First-principles data

formula, symmetry, system, theory, E_form [eV]
Ba2Pt3ZnSi4, P-4m2, "neutral Zn-on-Pt antisite (5-fold site), 30-atom cell, from the pure elements", PET-OMAD-S (machine-learned potential), 1.62